DFT results

* amorphous indium gallium zinc oxide with an atomic ratio of In:Ga:Zn = 4:1:1, O atom (bonded to 3 In; 3.92 Å from the defect) at interstitial H (charge +1; as a hydroxyl; nearest metals Ga at 2.6 Å, In at 2.6 Å, In at 2.8 Å, In at 3.0 Å and In at 3.3 Å): LAK on r2SCAN geometries (remark: such values missed their lab check; a learned potential made the glass; the structure isn't a minimum in HSE06; includes a lasting rearrangement of the glass) C_Q(¹⁷O) -2.97 MHz
* clean Au(111) single-crystal surface, ordered monolayer of the thiol C11H22S (R-SH → RS* + ½ H2, R = undec-10-enyl), 3.92 molecules/nm², 2 per cell: rev-vdW-DF2 (remark: this kind of calculation missed its lab check; without the metal adatoms that real thiolates bind; such changes were mostly too negative; without the herringbone reconstruction) coating-induced work function change -1.21 eV